Computed values

1. Sc2Ru3Ni3C2 (P-4m2), +1% biaxial strain in the (001) plane: MACE-MPA-0 (machine-learned potential) volume 13 Å³ per atom
2. SnSi₅C₆ (Cm, #8), ε_biax = -1.2% in the (001) plane: PBEsol volume 11 Å³ per atom